DFT results

1. Si(111)–OH (one Si–OH bond on each surface Si), Mo atom (in Cl2MoO2; bonded to 2 O and 2 Cl, and to 2 O of the surface) of reacted MoO2Cl2 (split into Cl2MoO (on O) and O (on Si)), coverage 0.87 per nm²: PBEsol ΔSCF on r2SCAN+rVV10 geometries (remark: not checked against measurements; an idealized termination; other products may be lower; less sure, as electrons probably drifted into a level that the hole pulls down; less sure for a transition metal in a compound) core-level Mo 3d5/2 binding-energy shift (relative to Mo bonded to 2 O and 2 Cl in gaseous MoO2Cl2) -4.94 eV
2. bare C54-TiSi2(001), C atom (bonded to 3 H and N; one of 4 alike) of intact adsorbed Hf(NEtMe)4, coverage 0.64 per nm²: RPBE ΔSCF on r2SCAN+rVV10 geometries (remark: not checked against measurements; the thin slab distorts; the surface is metastable, as it has a lower form) core-level C 1s binding-energy shift (relative to C bonded to 3 H and N in gaseous Hf(NEtMe)4, a mean over 4 such atoms, after adding the adsorbate-free surface's work function) -1.50 eV